Calculated properties

r2SCAN run on Cu2LaMg6 [P4/mmm, #123], Mn at the Cu position (Mn_Cu), 12.5% Mn substitution finished: a-axis lattice constant = 4.351 angstrom, lattice constant c = 10.46 angstrom, ⟨dNN⟩ (dopant site, 5-fold coordination) = 2.773 angstrom, relative change in mean atomic volume = 0.986 %
r2SCAN run on rock-salt GaTe, Zn at the Ga position (Zn_Ga), 1 in every 27 substituted finished: a-axis lattice constant = 5.862 angstrom, ⟨dNN⟩ (dopant site, 6-fold coordination) = 2.897 angstrom, relative change in mean atomic volume = -0.322 %